Simulation summary

With HSE06 at r2SCAN's lattice, we obtain for B on Ga's site next to Ca on Ga's site in wurtzite GaN [P63mc] (charge -1, Cs symmetry) (remark: the structure may be metastable in r2SCAN) a bond length B-N (the shortest at the defect) of 1.457 Å. With ωB97M-V/SMD//B3LYP-D4, we obtain for low-k OSG Si-C scission by OH⁻(aq) with N(CH3)4⁺(aq) (cluster model Si(OSiH3)2(OH)-CH3) (3 further explicit waters, etchant at 1 mol/L, its parts already together, associative path) (remark: this method missed its lab check) a Gibbs energy of the reactant complex relative to the separated reactants (25 °C) of -18.6 kJ/mol, a Gibbs energy of the first transition state relative to the separated reactants (Si-O forms, 25 °C) of 48.6 kJ/mol, a Gibbs energy of the intermediate relative to the separated reactants (adduct, 25 °C) of 21.8 kJ/mol, a Gibbs energy of the second transition state relative to the separated reactants (Si-C breaks and H transfer, 25 °C) of 120.5 kJ/mol and a Gibbs energy of the product complex relative to the separated reactants (25 °C) of -103.9 kJ/mol.